DFT results

## InGaZnO4 (amorphous, low density, 5.53 g/cm³), In atom (neighbours O at 2.05, 2.08, 2.11, 2.16 and 2.22 Å; nearest metal Ga at 3.00 Å; 5.55 Å from the defect) at an O vacancy (charge +1; the missing O was bonded to 2 In and 1 Ga; nearest metals In at 2.0 Å, In at 2.2 Å, Ga at 2.8 Å, Zn at 3.8 Å and Zn at 4.0 Å)
r²SCAN results
remark: not checked against measurements; a learned potential made the glass; this method's Ga and In couplings were 30 to 70% too small in two measured radicals; the isotropic part lacks core polarization; this form is never the stable one in HSE06
isotropic ¹¹⁵In hyperfine coupling: 24.5 MHz
principal ¹¹⁵In hyperfine value (smallest in size): 23.0 MHz
principal ¹¹⁵In hyperfine value (middle in size): 23.4 MHz
principal ¹¹⁵In hyperfine value (largest in size): 27.2 MHz

## a-In–Ga–Zn–O with cation ratio In:Ga:Zn = 4:1:1, In atom (neighbours O at 2.14, 2.18, 2.19, 2.22, 2.24 and 2.38 Å; nearest metal Zn at 3.00 Å; 4.98 Å from the defect) at an O vacancy (charge +1; the missing O was bonded to 2 In and 1 Ga; nearest metals In at 1.5 Å, Ga at 2.6 Å, In at 2.7 Å, Zn at 3.2 Å and In at 4.7 Å)
r²SCAN results
remark: not checked against measurements; a learned potential made the glass; this method's Ga and In couplings were 30 to 70% too small in two measured radicals; the isotropic part lacks core polarization; this form is never the stable one in HSE06
isotropic ¹¹⁵In hyperfine coupling: 62.4 MHz
principal ¹¹⁵In hyperfine value (smallest in size): 59.9 MHz
principal ¹¹⁵In hyperfine value (middle in size): 60.3 MHz
principal ¹¹⁵In hyperfine value (largest in size): 67.2 MHz

## amorphous In-Ga-Zn oxide (In:Ga:Zn = 3:2:1), In atom (neighbours O at 2.05, 2.13, 2.17, 2.26 and 2.29 Å; nearest metal Zn at 3.09 Å; 4.66 Å from the defect) at an O vacancy (charge +1; the missing O was bonded to 3 In and 1 Ga; nearest metals In at 1.9 Å, In at 2.3 Å, In at 2.5 Å, Ga at 2.8 Å and In at 3.8 Å)
HSE06 on r2SCAN geometries results
remark: not checked against measurements; a learned potential made the glass; it may ionize in a larger cell; this method's Ga and In couplings were 30 to 70% too small in two measured radicals; the isotropic part lacks core polarization; this form is never the stable one in HSE06
isotropic ¹¹⁵In hyperfine coupling: 261 MHz
principal ¹¹⁵In hyperfine value (smallest in size): 257 MHz
principal ¹¹⁵In hyperfine value (middle in size): 258 MHz
principal ¹¹⁵In hyperfine value (largest in size): 269 MHz

## a-In–Ga–Zn–O with cation ratio In:Ga:Zn = 3:1:1, In atom (neighbours O at 2.06, 2.11, 2.14, 2.16 and 2.20 Å; nearest metal In at 3.20 Å; 4.74 Å from the defect) at an O vacancy (charge +1; the missing O was bonded to 3 In and 1 Ga; nearest metals In at 1.9 Å, Ga at 2.0 Å, In at 2.7 Å, In at 2.7 Å and In at 3.6 Å)
HSE06 on r2SCAN geometries results
remark: not checked against measurements; a learned potential made the glass; this method's Ga and In couplings were 30 to 70% too small in two measured radicals; the isotropic part lacks core polarization; this form is never the stable one in HSE06
isotropic ¹¹⁵In hyperfine coupling: 74.6 MHz
principal ¹¹⁵In hyperfine value (smallest in size): 72.2 MHz
principal ¹¹⁵In hyperfine value (middle in size): 72.6 MHz
principal ¹¹⁵In hyperfine value (largest in size): 79.2 MHz

## amorphous oxide of In and Zn in the atomic ratio 2:1, In atom (neighbours O at 2.09, 2.10, 2.12, 2.16 and 2.24 Å; nearest metal In at 3.06 Å; 2.15 Å from the defect) at an O vacancy (charge +1; the missing O was bonded to 3 In and 1 Zn; nearest metals In at 1.8 Å, In at 2.2 Å, Zn at 2.2 Å, In at 2.8 Å and In at 3.6 Å)
r²SCAN results
remark: not checked against measurements; a learned potential made the glass; it may ionize in a larger cell; this method's Ga and In couplings were 30 to 70% too small in two measured radicals; the isotropic part lacks core polarization; this form is never the stable one in HSE06
isotropic ¹¹⁵In hyperfine coupling: 338 MHz
principal ¹¹⁵In hyperfine value (smallest in size): 317 MHz
principal ¹¹⁵In hyperfine value (middle in size): 319 MHz
principal ¹¹⁵In hyperfine value (largest in size): 379 MHz

## amorphous In-Ga-Zn oxide (In:Ga:Zn = 2:3:1), In atom (neighbours O at 2.11, 2.12, 2.14, 2.21, 2.31 and 2.40 Å; nearest metal Ga at 2.94 Å; 2.97 Å from the defect) at interstitial H (charge 0; as H on metal; nearest metals Zn at 1.9 Å, Zn at 1.9 Å, In at 2.8 Å, In at 3.0 Å and Ga at 3.2 Å)
LAK on r2SCAN geometries results
remark: a learned potential made the glass; the isotropic part lacks core polarization; this form is never the stable one in HSE06
isotropic ¹¹⁵In hyperfine coupling: -37.1 MHz
principal ¹¹⁵In hyperfine value (smallest in size): -36.0 MHz
principal ¹¹⁵In hyperfine value (middle in size): -37.5 MHz
principal ¹¹⁵In hyperfine value (largest in size): -37.9 MHz

## amorphous In-Ga-Zn oxide (In:Ga:Zn = 2:1:3), metal with the most spin at an O vacancy (charge +1)
r²SCAN results
remark: not checked against measurements; a learned potential made the glass; this method's Ga and In couplings were 30 to 70% too small in two measured radicals; the isotropic part lacks core polarization; such forms are almost never the stable ones; some sites may ionize in a larger cell; some sites aren't minima in HSE06
isotropic ¹¹⁵In hyperfine coupling (mean over 10 sites where that is In): 3309 MHz
isotropic ¹¹⁵In hyperfine coupling (lowest of 10 sites where that is In): 2050 MHz
isotropic ¹¹⁵In hyperfine coupling (highest of 10 sites where that is In): 4747 MHz
scatter (1σ) of the isotropic ¹¹⁵In hyperfine coupling (over 10 sites where that is In): 865 MHz

## amorphous oxide of In and Ga in the atomic ratio 1:1, In atom (neighbours O at 2.03, 2.06, 2.06 and 2.09 Å; nearest metal Ga at 3.25 Å; 2.54 Å from the defect) at interstitial H (charge 0; as H on metal; nearest metals In at 1.9 Å, Ga at 2.3 Å, In at 2.5 Å, Ga at 2.9 Å and In at 3.1 Å)
r²SCAN results
remark: a learned potential made the glass; the structure isn't a minimum in HSE06; this method's Ga and In couplings were 30 to 70% too small in two measured radicals; the isotropic part lacks core polarization; this form is never the stable one in HSE06
isotropic ¹¹⁵In hyperfine coupling: -96.0 MHz
principal ¹¹⁵In hyperfine value (smallest in size): -92.0 MHz
principal ¹¹⁵In hyperfine value (middle in size): -95.0 MHz
principal ¹¹⁵In hyperfine value (largest in size): -100 MHz

## a-In–Ga–Zn–O with cation ratio In:Ga:Zn = 2:1:1, In atom (neighbours O at 2.07, 2.07, 2.07 and 2.12 Å; nearest metal Ga at 3.06 Å; 2.43 Å from the defect) at an O vacancy (charge +1; the missing O was bonded to 3 In and 1 Zn; nearest metals Zn at 1.9 Å, In at 2.0 Å, In at 2.4 Å, In at 2.7 Å and Zn at 3.5 Å)
HSE06 on r2SCAN geometries results
remark: not checked against measurements; a learned potential made the glass; this method's Ga and In couplings were 30 to 70% too small in two measured radicals; the isotropic part lacks core polarization; this form is never the stable one in HSE06
isotropic ¹¹⁵In hyperfine coupling: 110 MHz
principal ¹¹⁵In hyperfine value (smallest in size): 92.0 MHz
principal ¹¹⁵In hyperfine value (middle in size): 94.0 MHz
principal ¹¹⁵In hyperfine value (largest in size): 142 MHz

## a-In–Ga–Zn–O with cation ratio In:Ga:Zn = 2:1:2, In atom (neighbours O at 2.04, 2.14, 2.14, 2.27 and 2.29 Å; nearest metal In at 3.28 Å; 2.6 Å from the defect) at an O vacancy (charge +1; the missing O was bonded to 2 In, 1 Ga and 1 Zn; nearest metals Zn at 1.9 Å, In at 2.2 Å, Ga at 2.4 Å, In at 2.6 Å and Zn at 3.1 Å)
r²SCAN results
remark: not checked against measurements; a learned potential made the glass; it may ionize in a larger cell; this method's Ga and In couplings were 30 to 70% too small in two measured radicals; the isotropic part lacks core polarization; this form is never the stable one in HSE06
isotropic ¹¹⁵In hyperfine coupling: 248 MHz
principal ¹¹⁵In hyperfine value (smallest in size): 243 MHz
principal ¹¹⁵In hyperfine value (middle in size): 244 MHz
principal ¹¹⁵In hyperfine value (largest in size): 258 MHz

## amorphous In-Ga oxide (In:Ga = 1:2), In atom (neighbours O at 2.09, 2.12, 2.19, 2.20, 2.33 and 2.38 Å; nearest metal Ga at 3.26 Å; 6.25 Å from the defect) at an O vacancy holding one H (charge 0; as H on metal; the missing O was bonded to 1 In and 2 Ga; nearest metals Ga at 1.6 Å, Ga at 1.7 Å, In at 2.9 Å, Ga at 3.1 Å and Ga at 3.2 Å)
HSE06 on r2SCAN geometries results
remark: not checked against measurements; a learned potential made the glass; this method's Ga and In couplings were 30 to 70% too small in two measured radicals; the isotropic part lacks core polarization; this form is never the stable one in HSE06
isotropic ¹¹⁵In hyperfine coupling: 54.3 MHz
principal ¹¹⁵In hyperfine value (smallest in size): 51.8 MHz
principal ¹¹⁵In hyperfine value (middle in size): 52.1 MHz
principal ¹¹⁵In hyperfine value (largest in size): 58.9 MHz

## amorphous In-Ga oxide (In:Ga = 1:5), In atom (neighbours O at 2.10, 2.11, 2.17, 2.18, 2.23 and 2.64 Å; nearest metal In at 3.24 Å; 3.74 Å from the defect) at an O vacancy holding one H (charge 0; as H on metal; the missing O was bonded to 1 In and 2 Ga; nearest metals Ga at 1.8 Å, Ga at 2.0 Å, In at 2.1 Å, Ga at 3.6 Å and Ga at 3.6 Å)
HSE06 on r2SCAN geometries results
remark: not checked against measurements; a learned potential made the glass; it may ionize in a larger cell; this method's Ga and In couplings were 30 to 70% too small in two measured radicals; the isotropic part lacks core polarization; this form is never the stable one in HSE06
isotropic ¹¹⁵In hyperfine coupling: 105 MHz
principal ¹¹⁵In hyperfine value (smallest in size): 102 MHz
principal ¹¹⁵In hyperfine value (middle in size): 103 MHz
principal ¹¹⁵In hyperfine value (largest in size): 109 MHz

## a-In–Ga–Zn–O with cation ratio In:Ga:Zn = 1:2:1, In atom (neighbours O at 2.03, 2.12, 2.19 and 2.20 Å; nearest metal Ga at 3.16 Å; 3.3 Å from the defect) with the most spin in its sphere at an O vacancy holding one H (charge 0; as H on metal; the missing O was bonded to 1 In and 2 Ga; nearest metals Ga at 1.9 Å, In at 2.1 Å, Ga at 2.6 Å, Zn at 2.7 Å and In at 3.3 Å)
r²SCAN results
remark: not checked against measurements; a learned potential made the glass; this method's Ga and In couplings were 30 to 70% too small in two measured radicals; the isotropic part lacks core polarization; this form is never the stable one in HSE06
isotropic ¹¹⁵In hyperfine coupling: 2213 MHz
principal ¹¹⁵In hyperfine value (smallest in size): 2124 MHz
principal ¹¹⁵In hyperfine value (middle in size): 2126 MHz
principal ¹¹⁵In hyperfine value (largest in size): 2389 MHz

## amorphous In-Ga-Zn oxide (In:Ga:Zn = 1:4:1), In atom (neighbours O at 2.08, 2.13, 2.15, 2.25 and 2.27 Å; nearest metal Ga at 2.85 Å; 2.31 Å from the defect) at an O vacancy (charge +1; the missing O was bonded to 1 In, 2 Ga and 1 Zn; nearest metals Ga at 1.8 Å, In at 2.3 Å, Zn at 2.7 Å, Ga at 2.8 Å and Zn at 3.2 Å)
HSE06 on r2SCAN geometries results
remark: not checked against measurements; a learned potential made the glass; this method's Ga and In couplings were 30 to 70% too small in two measured radicals; the isotropic part lacks core polarization; this form is never the stable one in HSE06
isotropic ¹¹⁵In hyperfine coupling: 1069 MHz
principal ¹¹⁵In hyperfine value (smallest in size): 1030 MHz
principal ¹¹⁵In hyperfine value (middle in size): 1034 MHz
principal ¹¹⁵In hyperfine value (largest in size): 1143 MHz

## amorphous oxide of In and Zn in the atomic ratio 1:3, In atom (neighbours O at 2.06, 2.07, 2.17, 2.27, 2.36 and 2.46 Å; nearest metal Zn at 3.17 Å; 3.31 Å from the defect) at interstitial H (charge 0; as H on metal; nearest metals Zn at 1.7 Å, Zn at 2.1 Å, Zn at 2.8 Å, Zn at 3.0 Å and Zn at 3.1 Å)
HSE06 on r2SCAN geometries results
remark: a learned potential made the glass; the structure isn't a minimum in HSE06; this method's Ga and In couplings were 30 to 70% too small in two measured radicals; the isotropic part lacks core polarization; this form is never the stable one in HSE06
isotropic ¹¹⁵In hyperfine coupling: -25.4 MHz
principal ¹¹⁵In hyperfine value (smallest in size): -25.1 MHz
principal ¹¹⁵In hyperfine value (middle in size): -25.4 MHz
principal ¹¹⁵In hyperfine value (largest in size): -25.8 MHz

## amorphous-phase In2O3, In atom (neighbours O at 2.09, 2.10, 2.16 and 2.18 Å; nearest metal In at 3.31 Å; 1.98 Å from the defect) with the most spin in its sphere at an O vacancy (charge +1; the missing O was bonded to 4 In; nearest metals In at 2.0 Å, In at 2.2 Å, In at 2.3 Å, In at 2.7 Å and In at 3.4 Å)
r²SCAN results
remark: not checked against measurements; a learned potential made the glass; it may ionize in a larger cell; this method's Ga and In couplings were 30 to 70% too small in two measured radicals; the isotropic part lacks core polarization; this form is never the stable one in HSE06
isotropic ¹¹⁵In hyperfine coupling: 1735 MHz
principal ¹¹⁵In hyperfine value (smallest in size): 1683 MHz
principal ¹¹⁵In hyperfine value (middle in size): 1689 MHz
principal ¹¹⁵In hyperfine value (largest in size): 1833 MHz